We ran PET-MAD-S 1.6 (machine-learned potential) on a neutral Ge vacancy (site 1 of 3) in Ge2Si [C2221] (Ge-rich limit, 24-atom supercell) and found that its formation energy is 2.22 eV.